DFT results

| Compound | Symmetry | Case | Method | Remark | Result |
|---|---|---|---|---|---|
| Cs2AuCl5 | I4mm | - | r²SCAN+rVV10 | - | density of states effective mass for electrons 5.6 m₀; conduction-band effective DOS at 300 K 3.3e+20 cm^-3; energy distance from the lowest conduction band to the next 3.66 eV; m_h* 2.3 m₀; effective hole mass for density of states calculations 2.9 m₀; valence band effective density of states N_v at 300 K 1.2e+20 cm^-3 |
| Cr2Pd9Te | P4/mmm | - | r2SCAN | - | modulus of the Cr atomic spin moment with SO coupling 3.41 Bohr magnetons |
| LaNiSb | P63/mmc | - | r2SCAN | - | lightness (L*) 71; colour parameter a* 2; CIELAB b* 9; colour coordinate C* (CIELAB) 9 |
| Ra2LaNbO6 | C2/m | - | r2SCAN | - | energy offset between the first and second valence bands 0.01 eV |
| RbTlFe2Br8 | P-1 | - | r²SCAN+U+rVV10 shifted to the HSE06 gap | - | refractive index n at 34° from [010] (λ = 589 nm) 1.96; refractive index n at 56° from [010] (λ = 589 nm) 2.01; n at 589 nm along the indicatrix axis 36° from the crystallographic c axis 2.04 |
| strontium sulfite | P21/m | - | r2SCAN | - | m_e* (22° from a*) 0.85 m₀; effective electron mass in the b direction 1.2 m₀; electron effective mass along an axis tilted 8 degrees from [10−1] 1.5 m₀ |
| RbNaTeF6 | P312 | - | r²SCAN + spin-orbit coupling | - | spin splitting of the valence band 4 meV; conduction-band spin splitting 0.00 meV |
| Cs3Tl3PbI8 | R-3m | - | r²SCAN+rVV10 | - | convex hull distance ΔE_hull 55 meV/atom; E_coh 2.72 eV atom⁻¹; density 4.87 g/cm3; formation energy with SOC -1.056 eV atom⁻¹ |
| CuIn2F8 | C2/m | - | r2SCAN | - | E_form -2.51 eV atom⁻¹ |
| BaCaCuF6 | Imma | - | r2SCAN | - | volume 14.7 Å³/atom |
| cadmium telluromolybdate | P-421m | - | r²SCAN+rVV10 | - | number of electrons in occupied 5p states per Te atom 1.8; band center ε_5p − E_VBM of occupied Te states -4.01 eV; number of electrons in occupied 2p states per O atom 4.9; band center ε_2p − E_VBM of occupied O states -2.35 eV |
| PdVTe5 | Cmcm | - | r²SCAN+rVV10 | - | N(E_F) with SOC 0.37 per eV per atom |
| LaPa3N6 | P21/m | - | r²SCAN shifted to the HSE06 gap | - | calculated onset energy in excess of the band gap E_g 0.40 eV; photon energy at which the direct absorption coefficient reaches 10 μm⁻¹ 2.97 eV; linear absorption coefficient (direct transitions, 589 nm) 0.30 per μm; ideal solar cell efficiency η (thickness L = 0.5 μm, direct absorption) 13.6 % |
| Ba2Cu15Zn2 | R-3m | - | r2SCAN | - | average Bader volume per Ba atom 22.9 Å^3; average Bader volume per Cu atom 14.1 Å^3; average Bader volume per Zn atom 13.3 Å^3 |
| YbPo | Fm-3m | - | r²SCAN+rVV10 | One compound that might be among its lowest competing phases, Yb2Po3 (structure by analogy, space group P2_1/m, with 30 atoms in its primitive cell), went uncalculated, so the energy above the hull may be too low | convex hull distance ΔE_hull 0.0 meV/atom |
| C4H12N14O2 | P21/c | - | r²SCAN+rVV10 | - | calculated bandgap 3.53 eV |
| Ca3Zn3In8 | Immm | - | r2SCAN | - | E_form -0.33 eV atom⁻¹ |
| C11H16N2O3 | P-1 | - | r²SCAN+rVV10 | - | hole effective mass at 15° from the c axis 3.1 m₀; effective mass of holes at 21° to the b-axis 11 m₀; effective hole mass along a direction tilted 19° from the normal to the b–c plane 12 m₀ |
| Rb12PuO7 | R-3 | - | r²SCAN+rVV10 | - | modulus of the Pu atomic spin moment with SO coupling 0.09 Bohr magnetons; net spin magnetisation including spin-orbit coupling 0.04 μB per formula unit |
| Cs2ThPu3O12 | C2/m | - | r2SCAN | - | valence band effective density of states N_v at 300 K 7.1e+20 cm^-3; energy separation to the next valence band of the same spin 0.30 eV; separation of the valence-band edges of the two spin channels 0.94 eV |
| CsNiAcF6 | Imma | - | r²SCAN+U | - | volume 18.1 Å³/atom |
| V7Sb3O24 | P1 | - | r²SCAN+U | - | m_e* (7° from [100]) 3.2 m₀; electron effective mass along an axis tilted 23 degrees from [1−10] 15 m₀ |
| cubic Laves phase GdMg2 | - | recoil-free γ-ray resonance absorption by gadolinium-155 | r2SCAN | - | Gd Mössbauer isomer shift with respect to a source in SmPd3 0.31 mm/s; Mössbauer quadrupole coupling of gadolinium 2.93 mm/s; principal component of the electric field gradient at the gadolinium site 6.66 ×10²¹ V/m²; (V_xx − V_yy)/V_zz at the Gd site 0.00 |
| V3Ru3Si2 | R3m | - | r2SCAN | - | C11 427 GPa; C12 175 GPa; C13 170 GPa; C33 409 GPa; C44 120 GPa; C14 -10.5 GPa |